First-principles data

The (110) surface of 3C-SiC [F-43m] (6.2 Å film, hydrogen-capped) was studied in DFT-r2SCAN, where its electron affinity equals 2.48 eV.